DFT results

DFT (r2SCAN) predicts that Y5In4 (space group P63/mcm) has a DOS at the Fermi level of 0.59 per eV per atom.

DFT (r2SCAN) gives NiCu6Au (space group P4/mmm) a DOS at the Fermi level of 0.27 per eV per atom.

DFT (r2SCAN) gives Co1 Pd6 Zn1 (space group P4/mmm, tetragonal) a DOS at the Fermi level of 0.97 per eV per atom.

DFT (r2SCAN) predicts that Au6 Hf1 Y2 (space group C2/m, monoclinic) has a DOS at the Fermi level of 0.37 per eV per atom.

DFT (r2SCAN) gives Au1 Cu1 Y1 (space group P-6m2, hexagonal) a DOS at the Fermi level of 0.52 per eV per atom.

DFT (r2SCAN) predicts that Ho3 Ir1 (space group Pnma, orthorhombic) has a DOS at the Fermi level of 0.85 per eV per atom.

DFT (r2SCAN) gives Pd1 Pt1 Sb2 (space group P-3m1, trigonal) a DOS at the Fermi level of 0.47 per eV per atom.

DFT (r2SCAN) gives Au4 Ga1 Ge1 (space group P2/m, monoclinic) a DOS at the Fermi level of 0.30 per eV per atom.

DFT (r2SCAN) predicts that Ca3 Cu3 Ga8 (space group Immm, orthorhombic) has a DOS at the Fermi level of 0.25 per eV per atom.

DFT (r2SCAN) predicts that Co1 Sc2 Sn6 (space group Cmmm, orthorhombic) has a DOS at the Fermi level of 0.43 per eV per atom.

DFT (r2SCAN) predicts that Fe3 Ge2 Sc1 (space group P6_3/mmc, hexagonal) has a DOS at the Fermi level of 0.60 per eV per atom.

DFT (r2SCAN) predicts that Si3 Sr1 Zn4 (space group P4/mmm, tetragonal) has a DOS at the Fermi level of 0.24 per eV per atom.

DFT (r2SCAN) gives CrPt6Sn (space group P4/mmm) a DOS at the Fermi level of 1.06 per eV per atom.

r²SCAN+rVV10 gives Bi3 Cu1 Nd5 (space group P6_3/mcm, hexagonal) a DOS at the Fermi level of 0.85 per eV per atom.

DFT (r2SCAN) gives Ag1 Pd1 S4 V2 (space group P-3m1, trigonal) a DOS at the Fermi level of 0.44 per eV per atom.

DFT (r2SCAN) predicts that ordered Ta0.5Nb2.5W2 (space group P4/mmm, tetragonal) has a DOS at the Fermi level of 0.84 per eV per atom.